{"compound": "monoclinic Au₂P₂SeS₃", "space_group": "Cm", "method": "r2SCAN+D3(BJ)", "remark": "doubtful: the cell and its end members may not have kept one structure", "energy of mixing from AuPS2 and AuPSe2 in the Pm structure [meV/atom]": 18.62}